{"formula": "As2 Fe4 La1", "sg": "P4₂/mnm", "xc": "r2SCAN meta-GGA", "mean atomic volume [A^3/atom]": 16.3}
{"formula": "KNi2F8", "sg": "P-1", "xc": "r2SCAN+rVV10", "mean atomic volume [A^3/atom]": 13.4}
{"formula": "F4 Re1", "sg": "Fdd2", "xc": "r2SCAN meta-GGA", "mean atomic volume [A^3/atom]": 13.5}
{"formula": "KCo2S2", "sg": "I4/mmm", "xc": "r2SCAN meta-GGA", "mean atomic volume [A^3/atom]": 18.5}